Calculated properties

When an unsupported 6-cation-layer (100) slab cleaved from ferroelectric o-Hf₀.₅Zr₀.₅O₂ (Pca21) (polar axis c, Hf and Zr in alternate planes, 1×2 cell, bare, doped with 2 Gd for Hf and 1 O vacancy per 51 Å² cell, dopants in the second cation layer at the face with the lower vacuum level before doping) is calculated with one-shot HSE06 on r²SCAN+rVV10 orbitals and geometries (remark: not checked against measurements; the doped film is only metastable), the solution energy relative to bixbyite Gd₂O₃ and monoclinic HfO₂ is 0.560 eV per Gd.
When a free-standing (101) slab of tetragonal (P42/nmc) ZrO₂ with 6 cation layers (indexing cell: 3.6 × 3.6 × 5.2 Å, surfaces: bare, defects per 45 Å² cell: 2 Gd_Zr and 1 V_O, dopant position: outermost cation layer) is calculated with LDA on r²SCAN+rVV10 geometries (remark: not checked against measurements), the solution energy relative to bixbyite Gd₂O₃ and monoclinic ZrO₂ is -0.762 eV per Gd and the change in vacuum-level discontinuity on dopant incorporation (surface near the dopants minus remote surface) is -0.15 eV.